Simulation summary

crystal	space group	theory	result	measured
hexagonal ScAlB4	P6/mmm	DFT (PBEsol)	D_calc 3.52 g cm⁻³; DOS at E_F 0.19 per eV per atom	-
trigonal Na2BaHgSb2	P3m1	DFT (r2SCAN)	D_calc 5.78 g cm⁻³; E_compound − E_competing phases -7 meV per atom; crystal binding energy relative to isolated atoms 2.34 eV per atom; DOS at E_F 0.03 per eV per atom	-
hexagonal CsMgH3	P63/mmc	DFT (r2SCAN)	D_calc 2.90 g cm⁻³; E_compound − E_competing phases 0 meV per atom; crystal binding energy relative to isolated atoms 2.21 eV per atom	-
tetragonal Mn2Fe2N	P4/mmm	DFT (r2SCAN)	D_calc 6.67 g cm⁻³; E_compound − E_competing phases 106 meV per atom; crystal binding energy relative to isolated atoms 4.31 eV per atom; DOS at E_F 0.41 per eV per atom	-
hexagonal La3MnAlS7	P63	DFT (r2SCAN)	D_calc 4.34 g cm⁻³; E_compound − E_competing phases -21 meV per atom; crystal binding energy relative to isolated atoms 5.34 eV per atom	-
rock-salt ScS	-	r²SCAN+rVV10	D_calc 3.65 g cm⁻³; crystal binding energy relative to isolated atoms 5.80 eV per atom; DOS at E_F 0.503 per eV per atom	density 3.66 g/cm³ (x-ray)
OsSeS	Pmn21	DFT (r2SCAN)	D_calc 9.79 g cm⁻³; E_compound − E_competing phases 39 meV per atom; crystal binding energy relative to isolated atoms 4.85 eV per atom	-
monoclinic Nb2N3	C2/c	DFT (r2SCAN)	D_calc 6.36 g cm⁻³; crystal binding energy relative to isolated atoms 6.49 eV per atom; DOS at E_F 0.303 per eV per atom	-
tetragonal Cs2Ba2AsP	P4mm	r²SCAN+rVV10	D_calc 4.16 g cm⁻³; crystal binding energy relative to isolated atoms 3.03 eV per atom	-
hexagonal Ga3TaSi2N4	P-6m2	r²SCAN+rVV10	D_calc 6.31 g cm⁻³; E_compound − E_competing phases 160 meV per atom; crystal binding energy relative to isolated atoms 5.43 eV per atom; DOS at E_F 0.27 per eV per atom	-
Na2Sr2TeS4	C2/m	DFT (r2SCAN)	D_calc 3.30 g cm⁻³; E_compound − E_competing phases 130 meV per atom; crystal binding energy relative to isolated atoms 3.66 eV per atom	-
monoclinic KNH2	P21/m	optB86b-vdW	D_calc 1.77 g cm⁻³; E_compound − E_competing phases -79 meV per atom	density 1.62 g/cm³
tetragonal CaPd2Ge2	I4/mmm	DFT (r2SCAN)	D_calc 7.05 g cm⁻³; E_compound − E_competing phases -29 meV per atom; crystal binding energy relative to isolated atoms 4.34 eV per atom; DOS at E_F 0.50 per eV per atom	-
Li2SrMg2P	Cmcm	DFT (r2SCAN)	D_calc 2.28 g cm⁻³; crystal binding energy relative to isolated atoms 2.48 eV per atom; DOS at E_F 0.201 per eV per atom	-
cubic RbPN2	Fd-3m	DFT (r2SCAN)	D_calc 4.58 g cm⁻³; E_compound − E_competing phases 27 meV per atom; crystal binding energy relative to isolated atoms 4.06 eV per atom	-
tetragonal Cu2HgSiS4	I-4	DFT (r2SCAN)	D_calc 5.21 g cm⁻³; crystal binding energy relative to isolated atoms 3.55 eV per atom	Cu2HgSiS4 (wurtz-stannite, Pmn21): density 5.218 g/cm³ (300 K, X-ray)
tetragonal Li2HgSiTe4	I-4	r²SCAN+rVV10	D_calc 5.13 g cm⁻³; E_compound − E_competing phases 4 meV per atom; crystal binding energy relative to isolated atoms 2.87 eV per atom	-
tetragonal Zr2SiSb3	P-4m2	DFT (PBE)	D_calc 7.13 g cm⁻³; E_compound − E_competing phases 26 meV per atom; crystal binding energy relative to isolated atoms 4.74 eV per atom; DOS at E_F 0.31 per eV per atom	-
hexagonal Zr6ReBi2	P-62m	DFT (PBEsol)	D_calc 9.62 g cm⁻³; DOS at E_F 1.10 per eV per atom	-
WSCl4	I4	r²SCAN+rVV10	D_calc 3.69 g cm⁻³; E_compound − E_competing phases 22 meV per atom; crystal binding energy relative to isolated atoms 3.79 eV per atom	WSCl4 (P-1): density 3.76 g/cm³ (single crystal, X-ray density, X-ray diffraction)
tetragonal Yb2InPb2	P4/mbm	DFT (r2SCAN)	D_calc 9.99 g cm⁻³; crystal binding energy relative to isolated atoms 2.92 eV per atom; DOS at E_F 0.759 per eV per atom	-
tetragonal MgRuGe	P4/nmm	DFT (r2SCAN)	D_calc 6.36 g cm⁻³; crystal binding energy relative to isolated atoms 4.33 eV per atom; DOS at E_F 0.307 per eV per atom	-
tetragonal NaAlSiO4	I-4	DFT (r2SCAN)	D_calc 2.55 g cm⁻³; E_compound − E_competing phases 25 meV per atom; crystal binding energy relative to isolated atoms 5.91 eV per atom	NaAlSiO4 (nephelite, P63): density 2.61 g/cm³ (specific gravity)
rhombohedral LaOI	R-3m	r²SCAN+D4	D_calc 5.69 g cm⁻³; E_compound − E_competing phases 134 meV per atom	-